compound	case	method	remark	interatomic distance across the newly formed O–Ti bond in the relaxed product [angstrom]
non-crystalline TiO2 with 4.1 surface OH groups per square nanometer	reaction C4H10O3P* + H2O → BuPO3H2 + OH* at a full inhibitor layer of butylphosphonic acid (bound by BuPO3H2 + OH* → PC4H10O3* + H2O; 3.4 per nm²), 1.46 nm² cell	r2SCAN+rVV10	one patch of a glass that a learned potential made	1.89